DFT results

## Sr2Ag4BiSb3 (P-4m2)
r²SCAN+rVV10 results
mean Bader charge on strontium atoms: 1.45 e
mean Bader charge on silver atoms: -0.27 e
mean Bader charge on bismuth atoms: -0.10 e
mean Bader charge on antimony atoms: -0.58 e

## orthorhombic Al9 Cu4 Y11 (#65)
r²SCAN results
mean Bader charge on yttrium atoms: 1.43 e
mean Bader charge on copper atoms: -1.51 e
mean Bader charge on aluminum atoms: -1.08 e

## hexagonal In3 Te1 (#194)
r²SCAN+rVV10 results
mean Bader charge on indium atoms: 0.25 e
mean Bader charge on tellurium atoms: -0.75 e

## triclinic Ag1 Br6 K1 (#2)
r²SCAN+rVV10 results
mean Bader charge on potassium atoms: 0.86 e
mean Bader charge on silver atoms: 0.48 e
mean Bader charge on bromine atoms: -0.22 e

## tetragonal Ru5 Ti4 Zn1 (#123)
r²SCAN results
mean Bader charge on titanium atoms: 1.45 e
mean Bader charge on ruthenium atoms: -1.21 e
mean Bader charge on zinc atoms: 0.24 e

## monoclinic Au3 Sn4 (#12)
r²SCAN results
mean Bader charge on gold atoms: -0.80 e
mean Bader charge on tin atoms: 0.60 e

## Ca3NiSn4 (Pmmn)
r²SCAN results
mean Bader charge on calcium atoms: 1.34 e
mean Bader charge on nickel atoms: -0.80 e
mean Bader charge on tin atoms: -0.80 e

## monoclinic Fe1 O3 Si1 (#14)
r²SCAN+U results
mean Bader charge on iron atoms: 1.51 e
mean Bader charge on silicon atoms: 3.32 e
mean Bader charge on oxygen atoms: -1.61 e

## triclinic C10H10Br6CuN2 (#2)
r²SCAN+rVV10 results
mean Bader charge on nitrogen atoms: -1.36 e
mean Bader charge on hydrogen atoms: 0.22 e
mean Bader charge on copper atoms: 0.79 e
mean Bader charge on carbon atoms: 0.21 e
mean Bader charge on bromine atoms: -0.39 e

## ZrNi9Sn2 (P4/mmm)
r²SCAN results
mean Bader charge on zirconium atoms: 1.57 e
mean Bader charge on nickel atoms: -0.30 e
mean Bader charge on tin atoms: 0.56 e

## monoclinic C4 Cr16 Si1 (#12)
r²SCAN results
mean Bader charge on chromium atoms: 0.48 e
mean Bader charge on silicon atoms: -0.99 e
mean Bader charge on carbon atoms: -1.67 e

## tetragonal Fe1 Ru1 Si2 Y2 (#115)
r²SCAN results
mean Bader charge on yttrium atoms: 1.52 e
mean Bader charge on iron atoms: 0.09 e
mean Bader charge on ruthenium atoms: -1.05 e
mean Bader charge on silicon atoms: -1.04 e

## TbN (Fm-3m)
r²SCAN results
mean Bader charge on terbium atoms: 1.88 e
mean Bader charge on nitrogen atoms: -1.88 e

## tetragonal As2 Sr1 V2 (#139)
r²SCAN results
mean Bader charge on strontium atoms: 1.44 e
mean Bader charge on vanadium atoms: 0.88 e
mean Bader charge on arsenic atoms: -1.60 e

## KCaLaCl6 (P-31c)
r²SCAN+rVV10 results
mean Bader charge on potassium atoms: 0.88 e
mean Bader charge on calcium atoms: 1.60 e
mean Bader charge on lanthanum atoms: 2.13 e
mean Bader charge on chlorine atoms: -0.77 e

## orthorhombic As2 Ca3 Pd1 (#62)
r²SCAN results
mean Bader charge on calcium atoms: 1.39 e
mean Bader charge on palladium atoms: -0.85 e
mean Bader charge on arsenic atoms: -1.67 e